{"formula": "MoSTe", "case": "sheet", "xc": "HSE06@PBE", "calculated band-gap energy [eV]": 1.71}
{"formula": "AlAs3Ga5P3", "sg": "No. 6", "case": "+2.4% isotropic strain within the (010) plane", "xc": "PBEsol+D3(BJ)", "calculated band-gap energy [eV]": 0.51}